Computed values

We ran r²SCAN on Fe1 Mg1 Pd6 (space group I4mm) and found that its density of states within about 0.2 eV of the Fermi level is 0.713 states/eV per atom, its spin polarisation near the Fermi level is -48.11 % and its largest spin moment on one atom is 3.520 μB.
We ran LDA on SnC (tin carbide) (space group P4̄m2) and found that its density of states within about 0.2 eV of the Fermi level is 0.340 states/eV per atom.
We ran rSCAN on AuIn (space group P4/mmm) and found that its density of states within about 0.2 eV of the Fermi level is 0.368 states/eV per atom and its mean Fermi velocity is 11.83 10⁵ m/s.
When Ti5 Zr1 (space group Amm2) is calculated with r²SCAN, the density of states within about 0.2 eV of the Fermi level is 1.010 states/eV per atom.